First-principles data

formula, symmetry, system, theory, remark, result
Al3Sc, Pm-3m, "interstitial C, most stable site, C next to 4 Al and 2 Sc, C taken from diamond", DFT (r2SCAN), not checked against measurements, heat of solution without zero-point correction 0.94 eV
[Ag(C3H2O4)(H2O)2]⁻ dissolved in water, -, "roughly seesaw, singlet, ligand bound by 2 carboxyl O; ligand, in any protonation state: malonate", ωB97M-V/SMD//B3LYP-D4 with no outer waters, -, HOMO energy -9.254 eV; E(LUMO) (may correspond to a diffuse state) 0.484 eV; continuum solvation energy -359.9 kJ/mol; magnitude of the dipole moment with the center of mass as origin 17.24 D
Pd lattice-matched in-plane to an Ag(111) substrate, -, -, r²SCAN+rVV10, this method missed its lab check on wetting; this method wrongly makes the bulk metal magnetic, "differential formation energy per atom of monolayer 1, unstrained bulk metal reference (wetting if negative) 0.18 eV; ΔE per atom for adding monolayer 2 from unstrained bulk metal 0.19 eV; ΔE per atom for adding monolayer 3 from unstrained bulk metal 0.02 eV; difference in surface energy between the 1 ML-covered and clean substrate, film atoms referenced to the bulk metal 0.40 J m-2"
gas-phase reaction WF6 + B(OH)(OSiH3)2 → W(OB(OSiH3)2)F5 + HF, -, second reactant: a molecular model of boron's hydroxyl; surface modeled: silica, PBE0-D3(BJ)//ωB97X-D3(BJ), not checked against measurements, "enthalpy of activation at 298 K (singlet pathway, from separated reactants) 80.2 kJ/mol"
aqueous cleavage of the Ti-N bond of Ti(NH2)3-NHTi(NH2)3 (a cluster model of a nitrogen-rich nitride of Ti) by HCl, -, "3 further explicit waters, etchant at 1 mol/L, its parts already together, direct path with no adduct", PBE0-D3(BJ)/SMD//B3LYP-D4, "this method missed its lab check; includes the metal's uptake of water; the metal may hold too few waters; forms with a further bridge, which can be much lower, were left out", G(reactant complex) − G(separated reactants) at 25 °C -277.1 kJ/mol; free-energy barrier from the separated reactants for Ti–Cl bond formation and Ti–N bond cleavage at 25 °C -228.0 kJ/mol; ΔGPC relative to isolated reactants (T = 25 °C) -270.4 kJ/mol
amorphous In-Ga-Zn oxide (In:Ga:Zn = 1:1:2), -, "O atom (bonded to 2 In and 2 Zn at 1.92 to 2.22 Å), defect-free, quenched sample 5", LAK on r²SCAN geometries, such values missed their lab check; a learned potential made the glass, ¹⁷O quadrupole coupling C_Q (eQV_zz/h) -1.98 MHz
CH3C(O)CCCH2* dissociation to CH3CCCCH2* + O* over the Ru/Si-terminated CsCl-type RuSi(110) slab, -, -, harmonic transition-state theory on r²SCAN+rVV10//rev-vdW-DF2, the same calculation in rev-vdW-DF2 missed its lab check on barriers, "log10 of the forward rate coefficient in s⁻¹ at 200 °C 1.2; log10 of the forward rate coefficient in s⁻¹ at 300 °C 3.3; log10 of the forward rate coefficient in s⁻¹ at 400 °C 4.8; log10(k_rev/s⁻¹) at 300 °C, per site at unit coverages 6.6"
amorphous In-Ga-Zn-O (In:Ga:Zn = 2:1:2), -, "Zn atom (with a share of the trapped electrons; neighbours O at 1.98 and 2.07 Å; nearest metal Zn at 2.41 Å; 2.55 Å from the defect) at an O vacancy holding one H (charge -1; as H on metal; the missing O was bonded to 2 In and 2 Zn; nearest metals In at 2.2 Å, In at 2.2 Å, Zn at 2.5 Å, Zn at 2.9 Å and Zn at 3.0 Å)", LAK on r²SCAN geometries, "such values missed their lab check; a learned potential made the glass; it may ionize in a larger cell; metals trap two of the electrons, and in HSE06 such forms are almost never as stable as charge +1; includes a lasting rearrangement of the glass", ⁶⁷Zn quadrupole coupling constant (C_Q) 36.2 MHz; η (EFG) 0.52